## orthorhombic SnGeO<sub>4</sub> [Cmmm], [001], [010] shear strain component = +5.4%
MACE-MPA-0 (machine-learned potential) results
strain energy per atom: 8.194 meV per atom
shear stress: 4.345 GPa